Computed values

Within DFT-PBEsol, ScAlB₂N₄ (space group Pm, #6) is found to have a unit cell dimension a of 4.428 Å, a unit-cell parameter b of 2.870 Å, a unit-cell edge length c of 5.355 Å, a crystal density of 3.653 g/cm^3 and a mean distance to the closest neighbouring atom of 1.652 Å.